DFT results

Q: What does r²SCAN give for P63mc 4H-SiC with 2.08% Te occupancy of the C sublattice (1.0×10²¹ cm⁻³) (periodic array of neutral dopants, site beside 4 Si (hexagonal), at the undoped r2SCAN lattice, site symmetry m) (remark: not checked against measurements; another form is close in energy, and other methods may prefer it)?
A: The mean nearest-neighbor distance of Te is 2.386 Å, the shortest nearest-neighbor distance of Te is 2.347 Å, the longest nearest-neighbor distance of Te is 2.497 Å, the displacement of Te from the lattice site is 0.15 Å, the mean nearest-neighbor distance of the replaced atom in the undoped host is 1.886 Å and the mean linear lattice strain if the cell were freed is 0.732 %.

Task: estimate the r²SCAN result for Si3Ge (P-4m2) with Te on 6.25% of the Ge sites (7.5×10²⁰ cm⁻³) (ordered alloy, periodic array of neutral dopants, at the undoped r2SCAN lattice, site symmetry -42m) (remark: not checked against measurements).
Answer: mean nearest-neighbor distance of Te 2.662 Å, displacement of Te from the lattice site 0.00 Å and mean nearest-neighbor distance of the replaced atom in the undoped host 2.396 Å

Task: estimate the r²SCAN result for P63mc 4H-SiC with 6.25% Te occupancy of the Si sublattice (3.0×10²¹ cm⁻³) (periodic array of neutral dopants, site beside 4 C (quasi-cubic), at the undoped r2SCAN lattice, site symmetry m) (remark: not checked against measurements).
Answer: mean nearest-neighbor distance of Te 2.113 Å, shortest nearest-neighbor distance of Te 2.074 Å, longest nearest-neighbor distance of Te 2.199 Å, displacement of Te from the lattice site 0.38 Å, mean nearest-neighbor distance of the replaced atom in the undoped host 1.885 Å and mean linear lattice strain if the cell were freed 1.154 %

Task: estimate the r²SCAN result for heavily tellurium-doped 3C-SiC (F-43m, doping concentration 3.0×10²¹ cm⁻³, 6.25% C-site substitution) (regular array of uncharged dopant atoms, r2SCAN-optimized cell of the undoped host, site point group -43m) (remark: not checked against measurements).
Answer: mean nearest-neighbor distance of Te 2.370 Å, displacement of Te from the lattice site 0.00 Å and mean nearest-neighbor distance of the replaced atom in the undoped host 1.887 Å

Q: What does r²SCAN give for 3C-SiC:Te (F-43m, 1.56% of C sites, [Te] = 7.6×10²⁰ cm⁻³) (regular array of uncharged dopant atoms, r2SCAN-optimized cell of the undoped host, site point group -43m) (remark: not checked against measurements)?
A: The mean nearest-neighbor distance of Te is 2.350 Å, the displacement of Te from the lattice site is 0.00 Å and the mean nearest-neighbor distance of the replaced atom in the undoped host is 1.887 Å.

Task: estimate the r²SCAN result for heavily doped Ge (Fd-3m) with Te substituting for 0.781% of the host atoms (3.4×10²⁰ cm⁻³) (regular array of uncharged dopant atoms, r2SCAN-optimized cell of the undoped host, site point group -43m) (remark: not checked against measurements).
Answer: mean nearest-neighbor distance of Te 2.725 Å, displacement of Te from the lattice site 0.00 Å and mean nearest-neighbor distance of the replaced atom in the undoped host 2.458 Å